Calculated properties

At the DFT-r2SCAN level, rhombohedral HfMoC₂ (R-3m) shows a magnetic moment of 0.00 μB/atom.
According to DFT-r2SCAN, hexagonal Ni₁₂Pt₂Si₇ (P-6) has a D_calc of 9.06 g cm⁻³, an energy relative to the most stable decomposition products of 57 meV/atom, a cohesion energy of 5.26 eV per atom and a DOS(EF) of 0.38 per eV per atom.
At the r2SCAN+rVV10 level, L12 Ag₃Au shows a magnetic moment of 0.00 μB/atom.
At the DFT-PBEsol level, the (11-22) surface of Zr5Sn3O (P63/mcm) shows a surface energy per unit area of 1.53 J/m^2.
At the r2SCAN+rVV10 level, stannite Cu₂ZnGeTe₄ shows a bulk modulus K of 57 GPa.
At the r2SCAN+rVV10 level, orthorhombic Cs₂Zn₃SnP₄ (Ibam) shows a formation energy from the elements of -0.44 eV per atom.
At the DFT-r2SCAN level, the (221) facet of tetragonal Nb₂WB₂ (P4/mbm) shows a surface energy per unit area of 3.56 J/m^2.
According to DFT-r2SCAN, NaV2O4 (Pnma) has a bulk modulus K of 168 GPa.
At the r2SCAN+U+rVV10 level, monoclinic NaLiNi₂I₂O₁₂ (P2) shows a bulk modulus K of 80 GPa.
According to r2SCAN+rVV10, neutral V_Bi in tetragonal NaSrBi₂ (P4/mmm) (Bi-rich conditions) has a ΔEf of 1.34 eV.
According to DFT-HSE06, BeSnP2 (I-42d) has a theoretical smallest direct band-gap energy Eg,dir of 1.73 eV and a theoretical Eg (with SOC) of 1.58 eV.
According to DFT-r2SCAN, hexagonal Nb₄AlSnC₂ (P-6m2) has a magnetic moment of 0.00 μB/atom.